DFT results

Task: estimate the harmonic transition-state theory on r²SCAN+rVV10//rev-vdW-DF2 result for the reaction Ru(C2H5)Cp(CO)* → RuCp(CO)* + C2H5* on Ru(0001) (remark: the same calculation in rev-vdW-DF2 missed its lab check on barriers).
Answer: log10 of the forward rate constant in s⁻¹ (200 °C) 9.9, log10 of the forward rate constant in s⁻¹ (300 °C) 10.5, log10 of the forward rate constant in s⁻¹ (400 °C) 10.9 and log10 of the backward rate constant in s⁻¹ (300 °C, per site at unit coverages) 3.7